LiAlSe2 in Pna21, (010) surface, 12.4 Å film | optB88-vdW (remark: doubtful: it includes the strain energy of another functional's geometry) | surface energy 0.64 J/m2
AgAlAu4Zn2 in No. 166 | hybrid DFT (HSE06) | density of states within about 0.4 eV of the Fermi level 0.225 states/eV per atom
In3Al2As4Sb in Imm2, (010) surface, 6.4 Å film | hybrid DFT (HSE06) | computed smallest direct gap 1.090 eV
InAlSbAs in P3m1 | PET-MAD-S 1.6+D3(BJ) (machine-learned potential) | formation energy -0.31 eV/atom
Cu4Ni4Rh in No. 139 | r2SCAN+rVV10 | density of states within about 0.2 eV of the Fermi level 1.056 states/eV per atom | spin polarisation near the Fermi level -57.35 % | largest spin moment on one atom 0.612 μB
ordered Cd0.8Hg0.2O in No. 12, (1 0 0) surface, 14.4 Å film | DFT-LDA | density of states within about 0.2 eV of the Fermi level 0.131 states/eV per atom
F8NiY2 in No. 12, (1 1 0) surface, 5.5 Å film | DFT (r2SCAN) | ionization energy 5.56 eV
S2TeTl2 in No. 36, (1 1 0) surface, 11.9 Å film | DFT (r2SCAN) | ionization energy 4.58 eV
Pt3S4Se4Ta in No. 156, substitutional I on the S site (I_S) (site 4 of 4), 1 in 12 | HSE12s | density of states within about 0.4 eV of the Fermi level 0.150 states/eV per atom
Fe3Pt2Pd in P2/m, (001) surface, 19.6 Å film | DFT (r2SCAN) (remark: doubtful: it includes the strain energy of another functional's geometry) | surface energy 1.80 J/m2
Ni4PdSc5 in No. 123, (1 1 0) surface, 6.7 Å film | hybrid DFT (HSE06) (remark: doubtful: it includes the strain energy of another functional's geometry) | surface energy 1.33 J/m2
AuCuSi2Y2 in No. 187, neutral Cu vacancy defect (Vac_Cu), 24-atom cell | r2SCAN+SOC | density of states within about 0.4 eV of the Fermi level 0.389 states/eV per atom
Ge2MoSi4W2 in No. 107 | r2SCAN+SOC (remark: doubtful: it includes the strain energy of another functional's geometry) | formation energy -0.19 eV/atom
ScInS3 in Cc, Cl substituting for S (next to 2 In and 1 Sc), 1 in 18 | r2SCAN+D3(BJ)-ATM (remark: doubtful) | net spin moment of the cell 0.000 μB | largest spin moment on one atom 0.000 μB
Cu3Au-type Cu3Pt, substitutional Co on the Pt site (Co_Pt), 1 in 8 | DFT (r2SCAN) (remark: doubtful) | net spin moment of the cell 1.944 μB
Ti3TaSn2 in P-3m1, (10-10) surface, 4.0 Å film | DFT (r2SCAN) | mean distance to the nearest neighbour 2.790 Å | distance between the film's outermost nuclei 3.066 Å | shortest distance between two atoms 2.756 Å
SrPtGa in P-6m2, neutral Ga vacancy, 24-atom cell, from the pure elements | DFT (r2SCAN) (remark: doubtful) | formation energy 1.58 eV
Ca2CuRh3Sb4 in No. 115, neutral Sb vacancy defect (Vac_Sb) (site 2 of 3), 30-atom cell, from the pure elements | DFT (PBEsol) | formation energy 1.87 eV
Al8Hf3Sc in No. 8, substitutional Tl on the Al site (Tl_Al) (site 2 of 4), 1 in 24 | DFT (r2SCAN) | density of states within about 0.4 eV of the Fermi level 0.338 states/eV per atom
Ag2FeIr3Rh10 in No. 25, close pair | DFT (PBEsol) (remark: doubtful) | net spin moment of the cell 3.679 μB
Ir2Zr in No. 227 | DFT (r2SCAN) | density of states within about 0.4 eV of the Fermi level 0.921 states/eV per atom
Co4NiPt5 in No. 123, (1 1 0) surface, 5.7 Å film | hybrid DFT (HSE06) (remark: doubtful: the cells may be in different spin or electronic states, so their differences needn't come from the stated change) | density of states within about 0.2 eV of the Fermi level 0.385 states/eV per atom | spin polarisation near the Fermi level -37.46 % | largest spin moment on one atom 2.574 μB
F6Ni2Sr in No. 162, (11-20) surface, 10.4 Å film | WC (remark: doubtful: it includes the strain energy of another functional's geometry) | surface energy 0.77 J/m2
AuLa, (001)-cut slab, about 9 Å thick | DFT (PBEsol) | density of states within about 0.2 eV of the Fermi level 1.038 states/eV per atom